formula  system  theory  remark  normal translational energy E_n of N at time 5.93 fs [eV]  normal translational energy E_n of N at time 12.76 fs [eV]  normal translational energy E_n of N at time 20.07 fs [eV]  normal translational energy E_n of N at time 32.52 fs [eV]  normal translational energy E_n of N at time 48.82 fs [eV]  normal translational energy E_n of N at time 71.28 fs [eV]
initially clean Cu(111) surface with N at a coverage of 13.7 × 10¹⁴ cm⁻²  recoil ejection of N from the surface, one trajectory with 6.271 eV imparted along the outward normal to the topmost atom, N, held to the surface by 4 N-Cu bonds, 0.66 nm² surface cell at 0 K  r²SCAN molecular dynamics  may be off, as the trajectory didn't conserve energy well  5.36  3.43  1.86  0.87  0.51  0.36